Simulation summary

Task: estimate the PBEsol ΔSCF on r2SCAN+rVV10 geometries result for a surface Ni atom (bonded to 4 Si, and to C and Co of the adsorbate; 0.1 Å above the adsorbate-free surface's top heavy atom) beside intact adsorbed CoCp(CO)2 on bare (010) surface of NiSi (space group Pnma, b < a and b < c) (coverage 0.89 per nm²) (remark: its lab check passed, but had no case like this; the thin slab distorts; the surface is metastable, as it has a lower form; partly dissociated, with a bond stretched by over 18%).
Answer: Ni 2p3/2 CLS relative to the substrate component -0.64 eV